Calculated properties

- Ag(001)–β-gallia-type Al₂O₃(100) interface: r2SCAN+rVV10 with HSE06 band edges electron Schottky barrier 2.37 eV [lab value: Ag on Al2O3: Schottky barrier for electrons = 2.71 eV (film, 77 K, 2.5 nm thermally grown AlOx tunnel barrier, Fowler-Nordheim tunnelling onset)]
- Mg₅Ga₂ deposited on ZnO(0001̄): r2SCAN interface energy -5.14 J m⁻²